Calculated properties

According to transition-state theory on r²SCAN+rVV10, the reaction Hf(MeCp)2Me(OMe) → Hf(MeCp)2(OMe)* + Me* (Hf(MeCp)2Me(OMe) = methoxo(methyl)bis(methylcyclopentadienyl)hafnium) on OH-terminated amorphous TiO₂ (4.1 OH nm⁻²) (1.46 nm² surface unit cell, gas-phase pressure of 10 Pa) (remark: this method missed its lab check on sticking probabilities; a lower path may exist; one patch of a glass that a learned potential made; the saddle covers only part of the step; with estimated vibrations) has a log10(ν / s⁻¹) of the reaction out of the adsorbed state at 250 °C of 13.0 and a base-10 logarithm of the unimolecular rate constant from the adsorbed state in s⁻¹ at 250 °C of 3.9.
According to PBEsol on HSE06 geometries, a missing oxygen atom (v_O) in cubic indium(III) oxide (spin-1/2 center with charge +1 and roughly C1 symmetry) (remark: probably depends on the cell's size) has an integrated spin density summed over all In sites of 0.42 electrons and an integrated spin density summed over all O sites of 0.58 electrons.